We ran LAK on r2SCAN geometries on an O atom (bonded to 1 In and 2 Ga; 3.92 Å from the defect) at interstitial H (charge -1; as a hydroxyl; nearest metals In at 2.7 Å, In at 2.8 Å, In at 2.8 Å, Ga at 2.8 Å and Ga at 2.9 Å) in low-density a-InGaZnO4 model with ρ = 4.75 g·cm⁻³ (remark: such values missed their lab check; a learned potential made the glass; it may ionize in a larger cell; metals trap two of the electrons, and in HSE06 such forms are almost never as stable as charge +1; includes a lasting rearrangement of the glass) and found that its oxygen-17 quadrupolar coupling C_Q is 4.65 MHz.